First-principles data

Calculations on SOCl2 (space group P21/m) with r2SCAN+D3(BJ)-ATM yield a wavenumber of the lowest-lying optical phonon at the Brillouin zone centre (negative if imaginary) of 38.78 1/cm, a mean electronic dielectric constant ε_∞ of 2.793 and a direction-averaged n(0) of 1.671.